fluorinated (-111) face of monoclinic-phase HfO2 carrying 18.3 fluorine atoms per square nanometer, C atom (bonded to 2 H and C, and to Hf of the surface) of intact adsorbed AlEt3, surface concentration Γ = 0.76 nm⁻² by PBEsol ΔSCF on r2SCAN+rVV10 geometries (remark: not checked against measurements; the surface is metastable, as it has a lower form; partly dissociated, with a bond stretched by over 18%; a bond of the surface opens) -> C 1s binding energy shift relative to C bonded to 2 H, C and Al in gas-phase triethylaluminum 0.79 eV